DFT results

formula & symmetry & system & method & remark & result \\
\hline
Cu1 Hf1 Li1 Sn4 Zr1 & Pmm2 & - & DFT (PBEsol) & - & optical reflectivity at a wavelength of 589 nm 53.23 %; refractive index n (λ = 589 nm) 3.561; optical extinction coefficient at a wavelength of 589 nm 3.107; refractive index n (λ = 193 nm) 1.015; optical extinction coefficient at a wavelength of 193 nm 2.618 \\
YScTl2S4 & P2/m & - & r2SCAN meta-GGA & - & hole effective mass m$_h$* harmonically averaged over directions 0.345 m0; isotropic shear modulus μ (Hill approximation) 30.40 GPa; Young's modulus E in the Hill approximation 76.51 GPa; Poisson's ratio (Voigt–Reuss–Hill average) 0.258; isotropic aggregate V$_P$ 4.074 km s⁻¹ \\
CsCl-type InLa & Pm-3m & - & r2SCAN meta-GGA & - & C44 40.20 GPa; Poisson's ratio (Voigt–Reuss–Hill average) 0.312; isotropic aggregate V$_P$ 3.457 km s⁻¹; shear sound speed (polycrystalline) 1.808 km s⁻¹; Debye temperature derived from elastic moduli 191.8 K \\
Ga$_4$In$_3$Sb$_3$As$_4$ & R3m, #160 & -1% biaxial strain in the (10-10) plane & PET-MAD-S 1.6 (machine-learned potential) & - & cell volume per atom 27.5 Å3/atom \\
Cu$_2$Y$_2$S & P$\bar{6}$m2, #187 & - & PET-OMat-S (machine-learned potential) & - & cell volume per atom 20.7 Å3/atom \\
Ni2In-type FeMnGe & - & - & DFT (PBEsol) & - & cell volume per atom 11.8 Å3/atom \\
stannite CdCu$_2$SiTe$_4$ & - & +2.4% biaxial strain in the (110) plane, other dimensions held & revPBE0 & - & theoretical lowest direct bandgap 1.752 eV \\
PtCo$_2$Mo & P4/mmm, #123 & - & PBEsol+DMFT & - & largest persistent d-electron local moment in the paramagnet 0.333 μB; largest instantaneous d-electron local moment 1.797 μB; effective mass enhancement 1.458 \\
Ni$_7$Co$_2$Fe$_3$ & C2, #5 & -2% biaxial strain in the (001) plane & PBEsol+DMFT & - & largest persistent d-electron local moment in the paramagnet 2.358 μB; largest instantaneous d-electron local moment 2.647 μB \\
Mg2Zn5S5Se2 & R3m & - & PET-OMat-S (machine-learned potential) & without LO-TO splitting & highest phonon wavenumber at q = 0 (without LO–TO splitting) 370 cm⁻¹ \\
In$_2$CaSb & P4/mmm, #123 & on the lattice of CaIn2Bi & r2SCAN meta-GGA & - & mean NN distance 3.268 Å; average nearest-neighbor distance at the 12-coordinate Sb site 3.425 Å \\
SnU & R$\bar{3}$m, #166 & +2.4% uniaxial strain along [0001] & DFT-LDA & - & density of states within about 0.2 eV of the Fermi energy 2.442 states/eV per atom; average v$_F$ 2.352 10⁵ m/s; electron spin polarization in an energy window around E$_F$ 36.89 %; highest spin moment of any atom 1.614 μB; σ (uniaxial, tension positive) 4.349 GPa \\